First-principles data

Compound, Symmetry, Functional, Result
Co₂Pt intermetallic, "Cmcm, #63", r²SCAN, interband ε2 (3 eV) 15; interband ε2 (5 eV) 6.6
Pd2Pt9In, P4/mmm, r²SCAN, mean Bader charge (Pd) 0.18 e; mean Bader charge (Pt) -0.17 e; mean Bader charge (In) 1.17 e
C₁₈H₃₀F₂O₂P₂, "P1̄, #2", r2SCAN+rVV10, energy of formation -0.26 eV/atom
CaV2O(PO4)2, Pnma, r2SCAN+U, other spins edge below the valence band top 2.35 eV; other spins edge above the conduction band bottom 1.24 eV
Al₃Cu₂Hf₂PdZr, "Amm2, #38", r²SCAN, interband ε2 (3 eV) 14; interband ε2 (5 eV) 9.4
Sc₄Rh₂PtSn intermetallic, "R3̄m, #166", r²SCAN, unscreened plasma energy of free electrons 3.75 eV; least unscreened plasma energy over polarisations 3.59 eV; lowest plasmon 12.98 eV; plasmonic quality −ε1/ε2 at 633 nm 0.31; sunlight absorbed by an opaque piece 42 %; daylight through a 10 nm film 51 %
Ti₈FeAg₃ intermetallic, "P4/mmm, #123", r²SCAN, interband ε2 (0.5 eV) 44; interband ε2 (0.75 eV) 38; interband ε2 (1 eV) 33; interband ε2 (1.25 eV) 33; interband ε2 (1.5 eV) 34; interband ε2 (2 eV) 30
lanthanum germanide (La₃Ge₅), "P6̄2c, #190", r²SCAN, mean Bader basin volume (La) 23.7 Å³; mean Bader basin volume (Ge) 25.5 Å³
Hf3Ta2Ge3, P63/mcm, r²SCAN, mean Bader charge (Hf) 1.25 e; mean Bader charge (Ta) 0.59 e; mean Bader charge (Ge) -1.64 e
beryllium antimonide (BeSb₂), "C2/c, #15", r2SCAN+rVV10, calculated band gap 0.29 eV
Li2TlGaO4, I-42m, r²SCAN, distance to the next valence band 0.05 eV
scandium iridium germanide (Sc₄Ir₇Ge₆), "Im3̄m, #229", r²SCAN, reflectance (450 nm) 50 %; reflectance (550 nm) 53 %; reflectance (633 nm) 48 %; reflectance (650 nm) 47 %
Sc₃Ir₂ intermetallic, "P3̄m1, #164", r²SCAN, energy of formation -0.93 eV/atom
iron aluminum germanide (Fe₂AlGe), "P4/mmm, #123", r²SCAN, field gradient Vzz (Fe) -3.84 ×10²¹ V/m²; field gradient's asymmetry (Fe) 0.06; field gradient Vzz (Al) 0.75 ×10²¹ V/m²; field gradient's asymmetry (Al) 0.26; quadrupole coupling size (Al) 2.67 MHz; highest NQR line (Al) 0.791 MHz
Na4La3BiS8, R-3m, r2SCAN+rVV10, nearest neighbours (Bi–S) 2.85 Å; nearest neighbours (La–S) 2.87 Å; nearest neighbours (Na–S) 2.94 Å
Pd8BiP2, C2/m, r²SCAN, shear modulus 35.6 GPa; Young's modulus 98.9 GPa; Poisson ratio 0.39; density 10.7 g/cm³; hydrostatic bulk modulus 149 GPa; universal anisotropy index 0.99